formula, space group, case, method, remark, result
Al2S3, R-3, on the lattice of Cr2S3, CHGNet 0.3.0 (machine-learned potential), without LO-TO splitting, highest zone-center phonon frequency 474 cm⁻¹
cubic BaMoO₃, -, -, CHGNet 0.3.0 (machine-learned potential), -, longitudinal speed of sound in a polycrystal 4.718 km/s; transverse speed of sound in a polycrystal 1.812 km/s; elastic Debye temperature 251.8 K
Ga₃TeS₂, -, "atomically thin sheet, +3% uniaxial strain in its plane, at right angles to a shortest lattice vector, other dimensions held", PBE, -, "energy relative to the unstrained cell 5.477 meV/atom; uniaxial stress, positive in tension 1.923 N/m"
ordered Ta₀.₅Nb₀.₅C, "P-6m2, No. 187", -, PET-OMat-S (machine-learned potential), -, shear modulus (Hill average) 133.6 GPa; Young's modulus (Hill average) 346.9 GPa; elastic constant C11 498.8 GPa; elastic constant C12 153.8 GPa; elastic constant C13 200.4 GPa; elastic constant C33 468.3 GPa